wurtzite boron phosphide(101̄0) surface in P6₃mc, 5.5 Å thick by HSE06+D3(BJ) -> electron affinity (EA) 4.24 eV
LiCo₂GaO₄(010) surface in C2/m, 4.2 Å thick by PBE+U -> electron affinity (EA) 3.71 eV
GaAlO₃(0001) surface in R3̄, 17.7 Å thick by PBE -> electron affinity (EA) 2.74 eV
tantalum pentoxide(010) surface in Pmmn, 13.1 Å thick by PBEsol -> electron affinity (EA) 4.87 eV; vs experimental value: Ta2O5 (phase not stated): electron affinity 3.2 eV
antimony trisulfide, nanosheet, biaxially strained in-plane by -0.5% by LDA -> electron affinity (EA) 5.33 eV
InGa3Se4 in Cm, sheet, 2 layers by PBE+D3 (remark: doubtful) -> electron affinity (EA) 4.31 eV
BaCdPF in P4/nmm, (100) surface, 6.6 Å film by PBE+D3(BJ) -> electron affinity (EA) 2.75 eV
rock-salt silver chloride(001) surface, 8.2 Å thick by WC -> electron affinity (EA) 4.42 eV; vs experimental value: AgCl (Fm-3m): electron affinity 3 eV
cubic magnesium stannide(111) surface, 7.9 Å thick by r2SCAN -> electron affinity (EA) 2.84 eV
BiSbTe₃ in R3m, nanosheet, 1-layer slab by HSE06@PBE (remark: doubtful) -> electron affinity (EA) 4.02 eV
NaKCl₂(112̄0) surface in R3̄m, 10.6 Å thick by LDA -> electron affinity (EA) 2.08 eV
Sb₂STe₂ in R3m, nanosheet, 1-layer slab by r2SCAN+D3(BJ) (remark: doubtful) -> electron affinity (EA) 4.88 eV